Computed values

- graphite (0001) substrate, one impact of a neutral 48 eV Ar atom, incident along the normal, on a line that passes 0.70 Å from C at the top and 0.72 Å from C at the top, slab at 0 K: r²SCAN molecular dynamics (remark: one trajectory, not a mean) greatest depth of the Ar (below the host's highest atom, negative above it) 0.52 Å, closest approach of the projectile to any C atom 1.44 Å, greatest recoil energy of any of the slab's C atoms 8.22 eV
- bare Cu(111), one impact of a neutral 25 eV Ar atom, incident along the normal, aimed at a point 0.1 Å from the highest Cu atom, on a line that passes 0.10 Å from Cu at the top and 1.36 Å from Cu 2.1 Å below the top, slab at 0 K: r²SCAN molecular dynamics (remark: one trajectory, not a mean) greatest depth of the Ar (below the host's highest atom, negative above it) -1.22 Å, closest approach of the projectile to any Cu atom 1.39 Å, greatest recoil energy of any of the slab's Cu atoms 18.47 eV
- bare Si(100), with buckled dimers (p(2×2)), one impact of a neutral 25 eV Ar atom, incident along the normal, on a line that passes 1.31 Å from Si 0.7 Å below the top and 0.90 Å from Si 1.4 Å below the top, slab at 0 K: r²SCAN molecular dynamics (remark: one trajectory, not a mean) greatest depth of the Ar (below the host's highest atom, negative above it) 1.31 Å, closest approach of the projectile to any Si atom 1.71 Å, greatest recoil energy of any of the slab's Si atoms 8.99 eV
- W(110) without adsorbates, one impact of a neutral 50 eV Ar atom, incident along the normal, on a line that passes 0.87 Å from W at the top and 0.84 Å from W 2.1 Å below the top, slab at 0 K: r²SCAN molecular dynamics (remark: one trajectory, not a mean) greatest depth of the Ar (below the host's highest atom, negative above it) -0.75 Å, closest approach of the projectile to any W atom 1.44 Å, greatest recoil energy of any of the slab's W atoms 12.88 eV
- fluorinated monoclinic HfO2(-111), with 18.3 F per nm², one impact of a neutral 25 eV Ar atom, incident along the normal, aimed at a point 0.1 Å from the highest atom, which is F, on a line that passes 0.08 Å from F 1.8 Å above the top and 0.69 Å from Hf at the top, slab at 0 K: PBEsol molecular dynamics (remark: not checked against measurements; one trajectory, not a mean) greatest depth of the Ar (below the host's highest atom, negative above it) -2.68 Å, greatest recoil energy of any of the slab's atoms 12.84 eV